When NH adsorbed on bare TiN(100) (coverage 0.86 per nm², intact) is calculated with RPBE (remark: a bond of the surface opens), the shortest adsorbate–surface N–Ti distance is 1.72 Å.